Computed values

palladium diphosphide (PdP2) (C2/c), carriers: electrons by PBEsol, with the gap widened to HSE06's -> optical dielectric constant ε∞ with the gap opened to match HSE06 17.2, static dielectric constant with the band gap corrected to the HSE06 value 19.0